Computed values

Q: What does r²SCAN give for orthorhombic BaPt₂Al (Pmmn)?
A: The ε″ (interband, 0.5 eV) is 25, the ε″ (interband, 0.75 eV) is 15, the ε″ (interband, 1 eV) is 11, the ε″ (interband, 1.25 eV) is 16, the ε″ (interband, 1.5 eV) is 20 and the ε″ (interband, 2 eV) is 15.

Q: What does r²SCAN give for V6MoAl (Amm2)?
A: The ε″ (interband, 3 eV) is 25 and the ε″ (interband, 5 eV) is 9.0.

Q: What does r²SCAN give for orthorhombic Pd₈Au₂P (Immm)?
A: The ε″ (interband, 3 eV) is 11 and the ε″ (interband, 5 eV) is 5.5.

Task: estimate the r²SCAN result for tetragonal Pd₅AuAl (P4/mmm).
Answer: ε″ (interband, 3 eV) 10 and ε″ (interband, 5 eV) 5.3

Task: estimate the r²SCAN result for Ni4Cu2Zn3 (C2/m).
Answer: ε″ (interband, 3 eV) 12 and ε″ (interband, 5 eV) 7.9

Q: What does r²SCAN give for cubic Li₂PdSb (F-43m)?
A: The ε″ (interband, 3 eV) is 4.4 and the ε″ (interband, 5 eV) is 7.4.

Task: estimate the r²SCAN result for tetragonal Mg₂Ir₂Ge (P4/mbm).
Answer: ε″ (interband, 0.5 eV) 26, ε″ (interband, 0.75 eV) 13, ε″ (interband, 1 eV) 6.9, ε″ (interband, 1.25 eV) 4.6, ε″ (interband, 1.5 eV) 4.2 and ε″ (interband, 2 eV) 13

Q: What does r²SCAN give for tetragonal YAg₂Ga₂ (I4/mmm)?
A: The ε″ (interband, 3 eV) is 8.0 and the ε″ (interband, 5 eV) is 11.